First-principles data

InGa3As2Sb2 (R3m), +3% biaxial strain in the (11-20) plane | DFT-HSE06 | strain energy: 18.55 meV/atom | mean biaxial stress (tension positive): 3.274 GPa
InGa$_{2}$TeSe$_{2}$ (P3m1, No. 156), +1.2% equibiaxial strain in (0001) | r²SCAN+D3(BJ) | strain energy: 2.407 meV/atom | mean biaxial stress (tension positive): 1.117 GPa